Simulation summary

PBEsol (partly with r2SCAN force constants) + T-matrix and Boltzmann transport predicts that a substitutional Mo impurity at the B site (Mo_{B}) in c-boron arsenide (charge state +1, 2 unpaired electrons, free-carrier scattering neglected, defect concentration 1 × 10²⁰ cm⁻³) (remark: the same calculation in r2SCAN missed its lab check on dopants that give free carriers; leaves out scattering by the defect's spin or reorientation; from a small supercell, whose images affect the defect strongly) has a suppression of the phonon thermal conductivity at 300 K of 91 % and a 1/κ_defective − 1/κ_pristine at 300 K of 8.1 m K/kW.
HSE06 hybrid DFT gives a N–B defect pair (N_{C}–B_{C}) in 3C-silicon carbide (most stable geometry for each charge state) (remark: not checked against measurements) a ΔE^f (q = +1, EF = Ev, hydrostatic, ΔV/V0 = -1.5%) of 41 meV, a ΔE^f (q = +1, EF = Ev, hydrostatic, ΔV/V0 = +1.5%) of -42 meV, a change in defect formation energy at -2% biaxial strain in the (001) plane, most favorable orientation, charge state +1, Fermi level at the VBM of 34 meV, a change in defect formation energy at +2% biaxial strain in the (001) plane, most favorable orientation, charge state +1, Fermi level at the VBM of -13 meV, a change in defect formation energy at -1% strain under uniaxial stress along [110] for charge state +1, most favorable orientation, Fermi level at the VBM of 14 meV and a change in defect formation energy at +1% strain under uniaxial stress along [110] for charge state +1, most favorable orientation, Fermi level at the VBM of -2 meV.
r2SCAN+rVV10 predicts that the reaction O-Hf(NEt2)3* + O → O-Hf(NEt2)2(NEtCHMe)* + OH (hydrogen abstraction by a radical; following O-H* + Hf(NEt2)4 → O-Hf(NEt2)3* + HNEt2; the grafted Hf is bonded to one O and one OH of the surface) on α-cristobalite SiO2(101) surface with a single-silanol density of 4.9 nm⁻² (in-plane supercell area 1.63 nm²) (remark: not checked against measurements) has a net reaction energy including product desorption, from separated reactants to separated products of -0.81 eV.
HSE06 hybrid DFT gives N at an interstitial site (N_{i}) in silicon (spin-polarized, total moment 1 μB at charge state 0 and 0 μB at charge state -1, not the lowest-energy structure but a metastable one at charge state -1) (remark: such values missed their lab check) an emission bandwidth at 0 K for hole capture by a center of charge -1 of 0.15 eV.
HSE06 ΔSCF on r2SCAN+rVV10 geometries gives a Cl atom (in Cl2HSi; bonded to Si, and to Al of the surface; one of 2 alike) of reacted SiHCl3 (split into Cl2HSi (on Al and O) and Cl (on Al)) on bare (0001) surface of α-Al2O3 (coverage 0.73 × 10¹⁴ cm⁻²) (remark: not checked against measurements; other products may be lower) an EB(Cl 2p3/2) − EB(Cl 2p3/2, Cl bonded to Si in SiHCl3 gas) of -0.68 eV.
CCSD(T)//ωB97X-D3(BJ) gives the gas-phase dissociative electron attachment e⁻ + InMe2Cl → InMe2 + Cl⁻ (remark: not checked against measurements) a thermochemical threshold at 0 K of 0.80 eV.
optB88-vdW//rev-vdW-DF2 gives the reaction CH3CH(CH3)C(CH3)CH3* → CH3C(CH3)C(CH3)CH3* + H* on Ru/Si-terminated CsCl-type RuSi(110) (remark: not checked against measurements) a ΔE of reaction with adsorbates at infinite separation of 0.17 eV.
RPBE on rescaled rev-vdW-DF2 geometries gives one N atom replacing one Al atom 5.4 Å under the Al-terminated (110) face of Al3Ti (off-site relaxation of N) (remark: the same calculation in rev-vdW-DF2 missed its lab check on pure metals) an E_form(N_Al) with respect to NH3(g) − 3/2 H2(g) and solid Al of 1.86 eV.
ωB97M-V//ωB97X-D3(BJ) predicts that gaseous SbFCl (name: chlorofluoroantimony) (remark: not checked against measurements; a ground state's spin is unsure) has an adiabatic EA of 1.66 eV and a vertical detachment energy (VDE) of the anion of 1.78 eV.
r2SCAN+rVV10 predicts that the reaction HCl(g) → Cl(surface) + 1/2 H2(g) on InP(110) surface carrying 10.9 adsorbed chlorine atoms per nm², with no adsorbates beforehand (1.47 nm² slab cell) (remark: this method missed its lab check on metals; a rebuilt layer, which a real surface needn't reach) has a cumulative average reaction energy up to this coverage, starting from zero of -0.76 eV.
PBEsol ΔSCF on r2SCAN+rVV10 geometries gives a surface Ru atom (bonded to 9 Ru, and to Si of the adsorbate; 1.2 Å below the adsorbate-free surface's top heavy atom) beside reacted SiI4 (split into ISi (on O and Ru) and 3 × I (on Ru)) on Ru(0001) with one hcp-bound O atom per four top-layer Ru atoms (2×2 periodicity) (coverage 0.99 × 10¹⁴ cm⁻²) (remark: its lab check passed, but had no case like this; other products may be lower) a Ru 3d5/2 binding energy (referenced to the Fermi level, calibrated to one measured line) of 279.76 eV and a Ru 3d5/2 binding energy shift relative to the substrate peak of -0.24 eV.
ωB97M-V//ωB97X-D3(BJ) predicts that the capture of a free electron by vapor-phase SnCl4(PH3) with dissociation to SnCl4⁻ + PH3 (remark: not checked against measurements) has a thermochemical threshold at 0 K of -2.38 eV.
RPBE gives a single S adatom on uncoated TiN(100) (remark: not checked against measurements; the program warned about an electronic state) an adatom binding energy relative to the free atom (negative = bound) of -3.688 eV.
optB88-vdW//rev-vdW-DF2 gives the cyclo-CH2CH2CH2CH2CH2CH adsorption structure on Rh(111) (remark: the same calculation in rev-vdW-DF2 missed its lab check) an energy of formation from CH4(g) and H2(g) of 3.59 eV.
rev-vdW-DF2 gives the B2(a) → 2 B(a) step on a NbSi2(10-12) slab with Si termination (remark: not checked against measurements) a ΔE of reaction with adsorbates at infinite separation of -0.73 eV.
r2SCAN meta-GGA predicts that an H atom (neighbours Zn at 1.74 Å (which has 4 O), Zn at 1.95 Å (4 O); nearest O at 2.37 and 2.44 Å) with the most spin in its sphere at interstitial H (charge 0; as H on metal; nearest metals Zn at 1.7 Å, Zn at 2.0 Å, In at 3.1 Å, Ga at 3.1 Å and Zn at 3.3 Å) in amorphous phase of In-Ga-Zn-O with 2:1:2 cation stoichiometry (remark: a learned potential made the glass; the structure isn't a minimum in HSE06; this form is never the stable one in HSE06) has a s-orbital spin population in the atom's PAW sphere of 0.191 electrons.
rev-vdW-DF2 predicts that the reaction Si2* → 2 Si* on Ni-terminated δ-Ni2Si(100) (axes b < a < c) (remark: the saddle has no imaginary mode on a rigid slab) has a Si–Si distance at the transition state (breaking bond) of 4.20 Å, a Bader charge on the adsorbate in the transition state (net) of 0.60 e and a ZPE correction to the forward barrier of -0.01 eV.
r2SCAN+rVV10 predicts that a free-standing (210) slab of antipolar orthorhombic (Pbca) Hf0.5Zr0.5O2 with 8 cation layers (Miller indices referred to a 10.0 × 5.2 × 5.1 Å cell, alternating Hf and Zr planes, clean surface) (remark: not checked against measurements) has a cation interlayer distance d_7,8, counted from the higher-vacuum-level face of 1.283 Å.
r2SCAN meta-GGA predicts that a Ga atom (bonded to 5 O; 3.26 Å from the defect) at interstitial H (charge +1; as a hydroxyl; nearest metals Ga at 2.3 Å, Ga at 2.4 Å, Ga at 2.5 Å, Ga at 2.7 Å and Ga at 3.1 Å) in amorphous Ga2O3 (remark: not checked against measurements; a learned potential made the glass; without the cell's charged background, about 0.2 eV higher per unit of positive charge; with the core hole its sign may differ) has an initial-state Ga 1s binding energy relative to the average for gallium in the defect-free film of -0.22 eV and a change in the atom's initial-state Ga 1s binding energy on introducing the defect of 0.06 eV.
harmonic transition-state theory on rev-vdW-DF2 predicts that the reaction CH3C(CH2)N* + O* → CH3C(CH)N* + OH* on Mo(321) (remark: this method missed its lab check on barriers) has a log10(kf/s⁻¹) at 200 °C, per site at unit coverages of 2.3, a log10(kf/s⁻¹) at 300 °C, per site at unit coverages of 4.3, a log10(kf/s⁻¹) at 400 °C, per site at unit coverages of 5.8 and a log10(k_rev/s⁻¹) at 300 °C, per site at unit coverages of 5.6.
r2SCAN meta-GGA predicts that vacancy-compensated Ca-doped HfO2 in the antipolar Pbca structure, 3.12% Ca on cation sites, 1.56% V_O on O sites (epitaxial constraint: polar phase (111), biaxial strain +2%, orientation of lowest energy for this phase, 1 SQS, Hf31CaO63) (remark: not checked against measurements) has a shortest lattice parameter of the pseudocubic cell of 5.071 Å, an intermediate edge length of the pseudocubic cell of 5.116 Å and a longest edge of the pseudocubic cell of 5.288 Å.
PW6B95-D3(BJ)//ωB97X-D3(BJ) gives the reactant complex of the gas-phase reaction Al(CH3CH(CH3)O)(CH3)2 + cyclo[OSiH2OSiH2OSiH2OSiH2] → Al(OSiH2OSiH2OSiH2OSiH2CH3)(CH3CH(CH3)O)(CH3) (singlet; second reactant: a molecular model of a siloxane ring of four Si; surface modeled: silica) (remark: not checked against measurements) an enthalpy minus the summed enthalpies of the isolated reactants, all at 298 K of -101.0 kJ mol⁻¹.
r2SCAN-D4//ωB97X-D3(BJ) predicts that the gas-phase ligand exchange Cu(iPr-amd) + AlH(CH3)2 → CuH + Al(iPr-amd)(CH3)2 (iPr-amd: N,N'-diisopropylacetamidinate) (remark: not checked against measurements) has an enthalpy of reaction at 298 K of -151.6 kJ mol⁻¹.
rev-vdW-DF2 predicts that C2H4/γ-TiAl(110) (Al-terminated) (remark: this method missed its lab check) has an adsorbate binding energy (negative = attractive) of -0.31 eV and an energy of formation from CH4(g) and H2(g) of 2.05 eV.
r2SCAN meta-GGA gives an O atom (bonded to 1 In and 2 Ga; 3.97 Å from the defect) at interstitial H (charge +1; as a hydroxyl; nearest metals Ga at 2.4 Å, In at 2.5 Å, In at 2.7 Å, In at 2.9 Å and In at 3.0 Å) in InGaZnO4 in the amorphous phase (remark: not checked against measurements; a learned potential made the glass; without the cell's charged background, about 0.2 eV higher per unit of positive charge; with the core hole its sign may differ) an initial-state O 1s binding energy relative to the average for oxygen in the defect-free film of -0.17 eV and a change in the atom's initial-state O 1s binding energy on introducing the defect of -0.01 eV.
r2SCAN+rVV10 gives the reaction HCl(g) → Cl(surface) + 1/2 H2(g) on Ir(111) slab, initially bare, with Cl surface coverage of 1.3 atoms per square nanometre (0.76 nm² slab cell) (remark: this method missed its lab check) a cumulative average reaction energy up to this coverage, starting from zero of -1.11 eV.
r2SCAN meta-GGA predicts that an O vacancy with added H and F near the interface of amorphous HfO2 on amorphous InGa3Zn2O8 (0.7 Å into the amorphous InGa3Zn2O8 from interface 1) (remark: one site in one model; a nearby site is lower; a lower state of another sort isn't counted; a lower structure may be missing; not checked against measurements) has a binding energy (positive if bound) relative to a free H atom and a free F atom (charge +2 before and after) of 7.38 eV, a binding energy (positive if bound) relative to a free H atom and a free F atom (Fermi level at the VBM of amorphous InGa3Zn2O8) of 7.38 eV, a binding energy (positive if bound) relative to a free H atom and a free F atom (Fermi level at mid-gap of amorphous InGa3Zn2O8) of 7.38 eV and a binding energy (positive if bound) relative to a free H atom and a free F atom (Fermi level at the CBM of amorphous InGa3Zn2O8) of 7.38 eV.
DFT (PBEsol) predicts that C at an interstitial site (C_{i}) in rock-salt zirconium mononitride [Fm-3m, cubic] (lowest-energy state along the hop path) (remark: not checked against measurements) has a relaxation volume of 10.7 Å^3.
r2SCAN + transition-state theory with a kT/h prefactor gives a C dangling bond (backed by three Si) near the interface of SiO2 on the polar faces of 4H-SiC (model 2) (0.8 Å into the 4H-SiC from interface 2, the C face, (000-1), of 4H-SiC against SiO2, total charge 0, reaction: C• + H2 → C-H + H) (remark: one path at one site in one model; the same calculation in HSE06 missed its lab check) a log10 of the ZPE-corrected forward rate constant in s⁻¹ at 125 °C of 3.0, a log10 of the ZPE-corrected forward rate constant in s⁻¹ at 400 °C of 7.3, a common logarithm of the zero-point-corrected back-reaction rate in s⁻¹ at 125 °C of 5.3 and a common logarithm of the zero-point-corrected back-reaction rate in s⁻¹ at 400 °C of 8.6.
RPBE+D4 predicts that interfacial O in a coherent heterostructure of Cu(111) and two h-BN layers (Γ = 1/0.66 atoms/nm², 1:1 interface supercell, twisted by 0°, BN lattice strained 0.7% and 0.7%) (remark: not checked against measurements; an idealized interface, with no sites tried inside the BN) has an impurity segregation energy at the preferred site with respect to an interstitial position in bulk Cu (negative = exothermic) of -2.40 eV.
HSE06 on r2SCAN+rVV10 geometries gives a free-standing (0001) film of 9 cation layers cut from layered hexagonal (P63/mmc) AlN (indexed on a 3.3 × 3.3 × 4.1 Å cell, bare) (remark: not checked against measurements; the k-mesh can miss a band edge) a two-surface average ionization energy (IE) of 5.77 eV, a mean of the top- and bottom-surface EAs of 1.33 eV and a calculated bandgap (counting any surface states) of 4.4 eV.
r2SCAN+rVV10 predicts that vacancy-compensated Be-doped Hf0.5Zr0.5O2 (monoclinic, P21/c) with 3.12% Be on cation sites and 1.56% vacancies on O sites (epitaxial constraint: polar phase (001), biaxial strain 0%, orientation of lowest energy for this phase, 1 SQS, Zr16Hf15BeO63) has an effective coordination of O atoms of 3.3 and an average first-shell bond length of O of 2.102 Å.